{"formula": "non-crystalline SiO2 with free OH at an areal density of 1.4 nm⁻²", "case": "etch step (*O)3SiF + HCl(g) → (*O)2SiClF + *OH (HCl breaking the Si-O back bond), reacting Si: initial d(Si-F) = 1.58 Å, d(Si-O) = 1.63, 1.63, 1.65 Å, 1.65 Å bond broken, 1.45 nm² supercell", "xc": "r²SCAN+rVV10", "remark": "one patch of a glass that a learned potential made; one site of one small amorphous model; other bonds change too; the surface is metastable, as it has a lower form; charges from the smooth valence density", "q_Bader(TS) summed over the atoms from the gas [e]": -0.03, "Σq_Bader (gas-derived atoms, products adsorbed) [e]": -0.04}